First-principles data

HfSnS4 [Cmmm] was studied in r2SCAN+rVV10, where its density of states within about 0.2 eV of the Fermi level equals 0.042 states/eV per atom.
AgInTe2 [I-42d] was studied in hybrid DFT (HSE06), where its computed smallest direct gap equals 0.956 eV. As measured, AgInTe2 (I-42d) has a smallest direct gap of 1.12 eV (300 K, absorption).